SnSi (Pmma), (100) surface, 6.3 Å film, hydrogen-capped by DFT (PBE) => distance between the film's outermost nuclei other than H 4.328 Å, shortest distance between two atoms other than H 2.357 Å
NaAgCo$_{2}$O$_{4}$ (C2/m) by DFT (PBEsol) => volume 9.8 Å³ per atom
ZrHfO4 (I-4m2), (100) surface, 8.0 Å film by DFT (PBEsol) => electron affinity 2.90 eV
Heusler MnNi$_{2}$Ge (110) surface, 8.2 Å film by DFT (PBEsol) => net magnetic moment 1.08 μB per atom
Si2CGe (Pmn21), (100) surface, 6.8 Å film by DFT (r2SCAN) => ionization potential 5.05 eV
zinc-blende cadmium(II) telluride (110) surface, 13.8 Å film by DFT (r2SCAN) => electron affinity 3.78 eV [expt.: CdTe (zinc blende, F-43m): electron affinity 4.3 eV]
AuCuInSn (P3m1) by r2SCAN+D3(BJ)-ATM+SOC (remark: doubtful: it includes the strain energy of another functional's geometry) => energy of mixing from AuCuSn2 and AuCuIn2 in the P-3m1 structure -17.10 meV/atom
CoPdNi (P3m1) by DFT (PBEsol) => bulk modulus 216 GPa
Si2SnC (P31m) by DFT (r2SCAN) => elastic constant C33 243.5 GPa, elastic constant C44 66.11 GPa, highest zone-centre vibration of the computed cell 836.1 cm⁻¹, Poisson's ratio (Hill average) 0.219, longitudinal speed of sound in a polycrystal 6.948 km/s, transverse speed of sound in a polycrystal 4.167 km/s
InGaS2 (P3m1), sheet, 2 layers by DFT (r2SCAN) => theoretical smallest direct gap 1.919 eV
MgZnGe2O6 (R3) by DFT (PBE) => mean electron effective mass 0.27 electron masses
Mg$_{2}$ZnO$_{3}$ (11$\bar{2}$0) surface (P$\bar{3}$m1), 4.5 Å film by DFT (PBEsol) => surface energy 2.17 J/m²
ordered Sc$_{0.6}$Ga$_{0.2}$Al$_{0.2}$N (Cm), neutral scandium vacancy (V$_\text{Sc}$) (site 3 of 3), 30-atom cell by LAK (remark: doubtful: the moment doesn't fit the electron count, so bands are partly filled on this k-mesh) => net spin moment of the cell 2.065 μB, largest spin moment on one atom 0.537 μB
orthorhombic palladium diselenide (100) surface, 9.5 Å film by DFT (PBE) => surface energy 0.22 J/m²
Ga3AlP4 (P-4m2), Si substituting for P (next to 4 Ga), 1 in 16 by DFT (LDA) (remark: doubtful) => net spin moment of the cell 0.228 μB, largest spin moment on one atom 0.033 μB
ordered Na$_{0.25}$Li$_{0.75}$I (Pm$\bar{3}$m) by DFT (PBEsol) => mean electron effective mass 0.29 electron masses